Simulation summary

hafnium tin oxide HfSn3O8 (Pmmm) / DFT-PBEsol / unit cell dimension a 3.546 Å / unit-cell edge length b 5.070 Å / length of lattice vector c 7.251 Å / ρ 8.441 g/cm³ / average nearest-neighbour interatomic distance 2.182 Å
Co4AlSiO8 (F-43m), under uniaxial strain of +1.2% in the [111] direction / DFT-PBE / unit cell dimension a 8.227 Å / ρ 4.996 g/cm³ / average nearest-neighbour interatomic distance 1.812 Å / shortest O–X distance (X in the first shell) 1.677 Å / largest O–ligand distance in the first coordination shell 1.783 Å / strain averaged over the two transverse directions -0.394 %